- amorphous InGaZnO$_4$ cooled from the melt at 3 K/ps, O atom (bonded to 2 Ga and 2 Zn; 2.68 Å from the defect) at an O vacancy holding one H (charge +1; as H on metal; the missing O was bonded to 1 In and 2 Ga; nearest metals Ga at 1.5 Å, Ga at 2.0 Å, In at 2.5 Å, In at 3.2 Å and Ga at 3.6 Å): DFT-r2SCAN (remark: such values missed their lab check; a learned potential made the glass; includes a lasting rearrangement of the glass) quadrupole coupling C_Q of ¹⁷O -2.53 MHz, field-gradient asymmetry η 0.65